DFT results

When VMo2C2 [R-3m] is calculated with DFT-PBEsol, the density of states within about 0.2 eV of the Fermi energy is 0.536 states/eV per atom, the Hill shear modulus is 135.2 GPa, the VRH Young's modulus is 352.7 GPa, the elastic stiffness constant C11 is 527.8 GPa, the elastic stiffness constant C12 is 157.7 GPa and the elastic stiffness constant C13 is 213.4 GPa.
We ran DFT-PBEsol on the (100) facet of BaEu₂NiO₅ [Immm] (5.7 Å film) and found that its density of states within about 0.2 eV of the Fermi energy is 1.560 states/eV per atom, its spin polarisation near the Fermi level is 99.99 % and its maximum spin magnetic moment on a single atom is 6.334 μ_B.
When the (010) facet of NbCoGe [Pnma] (3.7 Å film) is calculated with r2SCAN+rVV10, the density of states within about 0.2 eV of the Fermi energy is 0.956 states/eV per atom.
When Hf₅Te₄ [I4/m] is calculated with rev-vdW-DF2, the density of states within about 0.2 eV of the Fermi energy is 0.588 states/eV per atom.
We ran hybrid DFT (HSE06) on the (110) facet of FeIr₂Rh [Pmm2] (8.7 Å film) (remark: not the ground state) and found that its density of states within about 0.2 eV of the Fermi energy is 0.638 states/eV per atom, its spin polarisation near the Fermi level is -6.78 % and its maximum spin magnetic moment on a single atom is 3.642 μ_B.
We ran N12 on Hf5CN4 [I4/mmm] and found that its density of states within about 0.2 eV of the Fermi energy is 0.280 states/eV per atom.
We ran OFR2 on the (101̄0) facet of Mg₃Y₃AgZn₂ [P6̄2m] (19.4 Å film) and found that its density of states within about 0.2 eV of the Fermi energy is 0.999 states/eV per atom.
When the (010) facet of RuCoCu₂Al₅ [Imm2] (18.5 Å film) is calculated with DFT (r2SCAN), the density of states within about 0.2 eV of the Fermi energy is 0.489 states/eV per atom, the spin polarisation near the Fermi level is -10.39 % and the maximum spin magnetic moment on a single atom is 1.808 μ_B.
When TaSnSe₂ [P6̄m2] is calculated with r2SCAN-L, the density of states within about 0.2 eV of the Fermi energy is 0.415 states/eV per atom and the avg. Fermi velocity vF is 4.597 10⁵ m/s.
When 1T-NbTe₂ is calculated with r2SCAN+D3(BJ), the density of states within about 0.2 eV of the Fermi energy is 0.616 states/eV per atom and the avg. Fermi velocity vF is 4.637 10⁵ m/s.
When an atomically thin sheet of TaSnS₄ [C2/m] (5 layers) is calculated with rVV10, the density of states within about 0.2 eV of the Fermi energy is 0.407 states/eV per atom.
We ran DFT-PBEsol on the (0001) facet of Rh₃Ga₂Al₂ [R3̄m] (20.2 Å film) and found that its density of states within about 0.2 eV of the Fermi energy is 0.487 states/eV per atom.
We ran hybrid DFT (HSE06) on the (110) facet of ZrV₄Ru₅ [P4/mmm] (6.3 Å film) and found that its density of states within about 0.2 eV of the Fermi energy is 0.564 states/eV per atom.
When the (110) facet of Mg₃PdAu [Cmcm] (9.0 Å film) is calculated with r2SCAN+rVV10 (remark: doubtful), the density of states within about 0.2 eV of the Fermi energy is 0.399 states/eV per atom.
When the (110) facet of Ti₃WNi₂ [P4/mmm] (6.6 Å film) is calculated with hybrid DFT (HSE06), the density of states within about 0.2 eV of the Fermi energy is 0.685 states/eV per atom.
When CrB-type NbB is calculated with r2SCAN+D3(BJ)-ATM, the density of states within about 0.2 eV of the Fermi energy is 0.235 states/eV per atom and the avg. Fermi velocity vF is 5.868 10⁵ m/s.
We ran hybrid DFT (HSE06) on the (100) facet of Ba₆Mg₂In [Fmmm] (12.1 Å film) and found that its density of states within about 0.2 eV of the Fermi energy is 0.880 states/eV per atom.
We ran DFT-PBEsol on KRh2As2 [I4/mmm] and found that its density of states within about 0.2 eV of the Fermi energy is 0.321 states/eV per atom.
We ran MGGAC on the (001) facet of Zr₃Sn [Cmcm] (10.3 Å film) and found that its density of states within about 0.2 eV of the Fermi energy is 1.096 states/eV per atom.
We ran DFT (r2SCAN) on a (100) film of MnAu3 (about 8 Å thick, with Cu for the outermost Au) and found that its density of states within about 0.2 eV of the Fermi energy is 0.457 states/eV per atom, its spin polarisation near the Fermi level is -28.67 % and its maximum spin magnetic moment on a single atom is 4.476 μ_B.
We ran HSEsol on the (101) facet of MgHf₂Ir₃ [P4/mmm] (12.0 Å film) and found that its density of states within about 0.2 eV of the Fermi energy is 0.295 states/eV per atom.
When the (112̄0) facet of Hf₂ZnN [R3̄m] (8.0 Å film) is calculated with r2SCAN+SOC, the density of states within about 0.2 eV of the Fermi energy is 0.505 states/eV per atom.
When a (100) film of ScZr2Co (about 9 Å thick (on the ordered crystal's own axes), with Ir for the outermost Co) is calculated with DFT (r2SCAN), the density of states within about 0.2 eV of the Fermi energy is 1.092 states/eV per atom and the maximum spin magnetic moment on a single atom is 0.138 μ_B.
We ran r2SCAN+rVV10 on the (110) facet of NiCuAl₂ [Fm3̄m] (10.3 Å film) (remark: doubtful) and found that its density of states within about 0.2 eV of the Fermi energy is 0.329 states/eV per atom.
We ran DFT-PBEsol on the (110) facet of ZrTa₂NbN₄ [P4mm] (11.0 Å film) (remark: doubtful) and found that its density of states within about 0.2 eV of the Fermi energy is 0.379 states/eV per atom.
When the (100) facet of AgIn [P2₁/m] (9.7 Å film) is calculated with HISS (remark: doubtful), the density of states within about 0.2 eV of the Fermi energy is 0.264 states/eV per atom.
We ran hybrid DFT (HSE06) on the (100) facet of TiV₅ [Cmmm] (10.8 Å film) and found that its density of states within about 0.2 eV of the Fermi energy is 1.064 states/eV per atom.
When the (010) facet of CaZr₅N₆ [C2/m] (14.6 Å film) is calculated with DFT (LDA), the density of states within about 0.2 eV of the Fermi energy is 0.322 states/eV per atom.
We ran DFT (LDA) on the (101̄0) facet of Mg₂Si [P6̄2m] (12.2 Å film) and found that its density of states within about 0.2 eV of the Fermi energy is 0.248 states/eV per atom.
When the (101̄0) facet of Zr₂Ta₃Ir [P6₃/mmc] (14.3 Å film) is calculated with DFT-PBEsol, the density of states within about 0.2 eV of the Fermi energy is 1.011 states/eV per atom.
When a slab model of the (100) surface of Y₂IrSi₂ (about 13 Å thick (on the ordered crystal's own axes), with La for the outermost Y) is calculated with HISS+SOC, the density of states within about 0.2 eV of the Fermi energy is 0.406 states/eV per atom.
We ran BLYP on the (100) surface of Pd8Au2Te [C2/m] (20.6 Å film) and found that its density of states within about 0.2 eV of the Fermi energy is 0.745 states/eV per atom.